First-principles data

At the transition-state theory on optB88-vdW//r²SCAN+rVV10 level, the reaction Cl* + Hf(NMe2)4 → NMe2* + HfCl(NMe2)3 (Hf(NMe2)4 = tetrakis(dimethylamido)hafnium) on chlorinated m-HfO<sub>2</sub>(-111) (2.3 terminal Cl/nm², 6.9 bridging Cl/nm²) (cell footprint 1.31 nm², gas pressure set to 10 Pa) (remark: r2SCAN+rVV10 missed its lab check on sticking probabilities; a lower path may exist; includes the strain of a crowded layer) shows an Arrhenius activation energy at 250 °C, relative to the adsorbed state of 1.36 eV, a log10 of the forward rate constant from the adsorbed state (s⁻¹) at 250 °C of -3.4, a lg(k<sub>rev</sub>/s⁻¹), T = 250 °C of -2.3 and a log10 of the reactive sticking probability at 250 °C of -14.8.